Simulation summary

crystal	symmetry	case	method	remark	result
I$_2$O$_5$	P2$_1$/c	(010)-plane biaxial strain: +1.5%	DFT-PBEsol	-	strain energy 1.172 meV atom⁻¹; average of the two in-plane principal stresses (tension taken as positive) 0.774 GPa
ordered PbSnTe$_{0.5}$S$_{0.5}$Se	P4/mmm	(100)-plane biaxial strain: +0.75%	DFT (LDA)	-	strain energy 1.019 meV atom⁻¹; average of the two in-plane principal stresses (tension taken as positive) 0.783 GPa
Mg$_2$Pb$_3$S$_4$Se	Imm2	+2.25% shear deformation between [001] and [100]	BLYP+D3(BJ)	-	strain energy 1.704 meV atom⁻¹; τ 0.971 GPa
ordered SrHf$_{0.5}$Zr$_{0.5}$O$_3$	P2$_1$/c	(001)-plane biaxial strain: +1.6%	DFT-PBE	-	strain energy 5.934 meV atom⁻¹; average of the two in-plane principal stresses (tension taken as positive) 4.361 GPa
MgGeN$_2$	R3m	(0001) plane strained biaxially by +1.6%, remaining dimensions unchanged	DFT (r2SCAN)	-	strain energy 6.547 meV atom⁻¹; average of the two in-plane principal stresses (tension taken as positive) 5.585 GPa
ordered Sn$_{0.5}$Si$_{0.5}$O$_2$	Cmmm	(010)-plane biaxial strain: +0.75%	MACE-MPA-0 (machine-learned potential)	-	strain energy 2.412 meV atom⁻¹; average of the two in-plane principal stresses (tension taken as positive) 4.959 GPa
Ba$_4$PbTi$_5$O$_{15}$	P4/mmm	uniaxially strained by -1% along [110]	DFT-PBE	-	strain energy 1.178 meV atom⁻¹; uniaxial stress (tension positive) -2.695 GPa
TaWMo$_2$Se$_8$	Cm	+2.25% axial strain along [010] at fixed cross-section	PBE+D3(BJ)	-	strain energy 5.285 meV atom⁻¹; uniaxial stress (tension positive) 3.750 GPa
GeSi7	R3m	-4.5% biaxial strain in the (0001) plane, other dimensions held	Tersoff (force field)	-	strain energy 66.59 meV atom⁻¹; average of the two in-plane principal stresses (tension taken as positive) -12.74 GPa
ZnO	-	+3.6% shear deformation between [1$\bar{1}$00] and [0001]	Tersoff (force field)	-	strain energy 1.983 meV atom⁻¹; τ 1.429 GPa
luzonite Ga3AlAs4	P-43m	+2.4% biaxial strain in the (001) plane, other dimensions held	PET-OMAD-S (machine-learned potential)	-	strain energy 11.21 meV atom⁻¹; average of the two in-plane principal stresses (tension taken as positive) 3.116 GPa
ordered Hf$_{0.5}$Zr$_{0.5}$SnSe$_4$	-	free-standing 2D crystal, +2.4% in-plane uniaxial strain perpendicular to the shortest lattice vector	DFT-PBEsol	doubtful: the k-mesh, or the interpolation on it, may be too coarse	strain energy 3.170 meV atom⁻¹; σ$_{2D}$ (uniaxial, tensile positive) 0.684 N/m
PbFCl	P6$_3$/mmc	+1% axial strain along [0001] at fixed cross-section	PET-MAD-S 1.6 (machine-learned potential)	-	strain energy 0.314 meV atom⁻¹; uniaxial stress (tension positive) 0.467 GPa
TiSi$_3$C$_4$	P3m1	(0001)-plane biaxial strain: +1.6%	DFT-PBEsol	-	strain energy 8.275 meV atom⁻¹; average of the two in-plane principal stresses (tension taken as positive) 7.364 GPa
LiF	Fm-3m	-1% uniaxial strain along [001]	DFT-PBE	-	strain energy 0.346 meV atom⁻¹; uniaxial stress (tension positive) -0.924 GPa
GeBiInTe$_4$	-	free-standing 2D crystal, in-plane ε$_{xx}$ = ε$_{yy}$ = -0.5%	DFT-PBE	-	strain energy 0.440 meV atom⁻¹; average in-plane stress (tensile positive) -0.516 N/m
SnO	-	free-standing 2D crystal, uniaxial Δa/a$_0$ = +1%, with a the shortest lattice vector	PET-OMAD-S (machine-learned potential)	-	strain energy -0.008 meV atom⁻¹; σ$_{2D}$ (uniaxial, tensile positive) -0.013 N/m
rutile-type ZrO$_2$	P4$_2$/mnm	(001)-plane biaxial strain: +1%	rigid-ion Morse (force field)	-	strain energy 3.502 meV atom⁻¹; average of the two in-plane principal stresses (tension taken as positive) 4.340 GPa
SnSi4C5	I-4m2	+5.4% shear strain between [100] and [001]	DFT (r2SCAN)	-	strain energy 21.26 meV atom⁻¹; τ 11.11 GPa
cubic SrTiO$_3$	Pm$\bar{3}$m	uniaxially strained by -1.2% along [111]	DFT-PBEsol	-	strain energy 1.619 meV atom⁻¹; uniaxial stress (tension positive) -3.595 GPa
ordered In$_{0.5}$Ga$_{0.5}$As$_{0.5}$Sb$_{0.5}$	Pmm2	(001)-plane biaxial strain: +2.4%	PBE+D3	-	strain energy 6.883 meV atom⁻¹; average of the two in-plane principal stresses (tension taken as positive) 1.602 GPa
ordered Cd$_{0.5}$Zn$_{0.5}$O	P$\bar{4}$m2	(001) plane strained biaxially by +2.4%, remaining dimensions unchanged	DFT-PBEsol	-	strain energy 11.27 meV atom⁻¹; average of the two in-plane principal stresses (tension taken as positive) 5.388 GPa
ordered PtNiSi$_{0.5}$Ge$_{1.5}$	Pm	(001)-plane biaxial strain: -1%	MACE-MPA-0 (machine-learned potential)	-	strain energy 1.863 meV atom⁻¹; average of the two in-plane principal stresses (tension taken as positive) -2.014 GPa
stishovite (SiO2)	P42/mnm	+1.2% shear strain between [100] and [001]	DFT-PBEsol	-	strain energy 0.836 meV atom⁻¹; τ 2.806 GPa